DFT results

Si-terminated tetragonal WSi2(112) surface with one Si atom at 2.5 Å depth replaced by Sb by RPBE on rescaled rev-vdW-DF2 geometries (remark: the same calculation in rev-vdW-DF2 missed its lab check on pure metals; metastable, as a structure with a displaced host atom lies lower) -> E_form(Sb_Si) with respect to SbH3(g) − 3/2 H2(g) and solid Si 1.34 eV, energy of segregation from the corresponding site 4.4 Å deep to this site (negative if favorable) 0.25 eV
gaseous HfCp(NMe2)2⁻, singlet, anion of: (cyclopentadienyl)bis(dimethylamido)hafnium by ωB97M-V//ωB97X-D3(BJ) (remark: more diffuse functions might bind the anion more; the ion is at best metastable) -> Eel(S = 1) − Eel(S = 0) 0.41 eV
amorphous SiO2 with 4.1 OH groups per square nanometer, reaction O-H* + (O)2Hf(NEtMe)2* → (O)3Hf(NEtMe)* + HNEtMe (later ligand exchange; following O-H* + Hf(NEtMe)4 → O-Hf(NEtMe)3* + HNEtMe and then O-H* + O-Hf(NEtMe)3* → (O)2Hf(NEtMe)2* + HNEtMe; the grafted Hf is bonded to two O of the surface), periodic surface cell, 1.45 nm² by HSE06-D3(BJ)//r2SCAN+rVV10 (remark: not checked against measurements; may be largely strain; one patch of a glass that a learned potential made) -> E_rxn to fully separated products 0.38 eV, reaction energy to the adsorbed products, before desorption -0.68 eV, ΔE_des of the gaseous product 1.06 eV
amorphous sp²-bonded BN, reaction B-N + HF → B-F + H-N of one molecule with one B-N bond, at one 1.46 Å bond picked as typical, with the attacked B bonded to 3 N, and the leaving N to 3 B at angles of 121° and 129° to the bond by r2SCAN on r2SCAN+rVV10 geometries (remark: not checked against measurements; the glass is a bond-switching model) -> initial-state energy (molecule next to the bond) referenced to the free gas and the bare glass -0.39 eV
(10-14) facet of NiCl2, reaction Ni* + 2 Cl* + NH3(g) → Ni vacancy + NiCl2(NH3)(g) at a top Ni atom (originally bonded to 5 Cl), 1.44 nm^2 surface supercell by RPBE//r2SCAN+rVV10 (remark: not checked against measurements) -> overall reaction energy per atom removed 0.54 eV
amorphous InGaZnO4 of low density (5.53 g/cm³), O atom (bonded to 2 Ga; 3.35 Å from the defect) at an O vacancy holding one H (charge +1; as H on metal; the missing O was bonded to 3 Ga and 1 Zn; nearest metals Ga at 2.1 Å, Zn at 2.2 Å, Ga at 2.4 Å, Ga at 2.5 Å and Ga at 3.1 Å) by DFT-r2SCAN (remark: such values missed their lab check; a learned potential made the glass; the structure isn't a minimum in HSE06) -> ¹⁷O quadrupolar coupling constant C_Q 5.08 MHz, asymmetry parameter η of the electric field gradient tensor 0.86
β-Si3N4(0001) with 6.0 OH and 6.0 NH per nm², reaction Mo(MeCp)(CO)2(NO) → Mo(MeCp)(CO)(NO)* + CO (Mo(MeCp)(CO)2(NO) = dicarbonyl(methylcyclopentadienyl)(nitrosyl)molybdenum), 1.50 nm² cell, gas at 10 Pa by transition-state theory on rev-vdW-DF2//r2SCAN+rVV10 (remark: this method missed its lab check on sticking probabilities; a lower path may exist; the slab has a lower form; with estimated vibrations) -> log10 of the net rate per site in s⁻¹ at 150 °C, ignoring competing reactions -13.2, log10 of the net rate per site in s⁻¹ at 250 °C, ignoring competing reactions -10.9, log10 of the net rate per site in s⁻¹ at 350 °C, ignoring competing reactions -9.3, log10 of the net rate per site in s⁻¹ at 450 °C, ignoring competing reactions -8.2
NiSi [Pnma, orthorhombic], randomly distributed substitutional C on Si sites, Si-site fraction 6%, overall site fraction 3.1/100 by r2SCAN on PBEsol geometries -> approximate relative contribution of nickel to the PDOS at EF 80 %, approximate relative contribution of silicon to the PDOS at EF 17 %, approximate relative contribution of carbon to the PDOS at EF 2 %
beta-Ta2H [C222, orthorhombic], structure optimized with r2SCAN, axes chosen so that c > b > a by PBEsol + Boltzmann transport with a constant mean free path (remark: the same calculation in r2SCAN missed its lab check) -> apparent carrier concentration from the magnitude of the mean Hall coefficient at 295 K 3.62 ×10²² cm⁻³, ratio of Hall mobility to mean free path (in nm) at 295 K 1.95 cm²/(V s)
(Zn, Si) co-doped layered hexagonal Al0.75Sc0.25N with 2.08% Zn and 2.08% Si on the cation sites, layers held flat, no applied stress, one SQS realization with cell contents Al34Sc12SiZnN48 by r2SCAN+rVV10 (remark: not checked against measurements) -> ΔE relative to wurtzite 122.4 meV per formula unit
Σ67 (337)[1-10] symmetric tilt grain boundary in rock-salt TaC by DFT-r2SCAN (remark: not checked against measurements) -> W_sep (to plain, relaxed crystal faces) 4.03 J/m², bulk cleavage energy on the grain boundary planes 6.42 J/m²
a bilayer of WSSe (Se-W-S from the bottom) on MoSe2 in AbA BcB stacking, sites lettered from the bottom, anions in capitals, strained to a common lattice by rev-vdW-DF2 (remark: not checked against measurements; sensitive to the choice of valence shells) -> vdW gap d_vdW (atomic plane to atomic plane) 3.203 angstrom